First-principles data

As1 Li1 Mg1 Pt1 (space group F-43m, cubic) / PBEsol / isotropic Poisson ratio (VRH) 0.372
As1 Ba4 Te3 (space group Pm-3m, cubic) / WC / isotropic Poisson ratio (VRH) 0.290 / v_L (polycrystal) 3.249 km/s / aggregate shear-wave velocity V_S 1.765 km/s / θ_D from the mean sound velocity 170.6 K